DFT results

Compound & Space group & System & Functional & Result \\
\hline
Mn6Pt5Cu & Pmmm & - & PBE & magnetic moment 2.1 μ_B/atom \\
tungsten molybdenum silicide (W$_2$MoSi$_6$) & C222, #21 & +1.2% biaxial strain in the (100) plane & PET-OMAD-S (machine-learned potential) & E(ε) − E(0) 5.573 meV per atom; direction-averaged in-plane stress σ$_{ip}$ (positive for tension) 5.330 GPa \\
WMoAl10 & P312 & +1% uniaxial strain along [1-100] & PBE & avg. transverse strain ε$_T$ -0.203 % \\
gallium aluminum phosphide (Ga$_3$Al$_4$P$_7$) & R3m, #160 & R3m order with 29% unlike pairs & MACE-MPA-0 (machine-learned potential) & formation energy from the elements -0.5 eV/atom \\